DFT results

1. BaSrLaFeO₆ (F-43m): WC (remark: not the ground state; doubtful: the cell and its end members may not have kept one structure) energy of mixing from Ba2LaFeO6 and Sr2LaFeO6 in the Fm-3m structure 2.048 meV/atom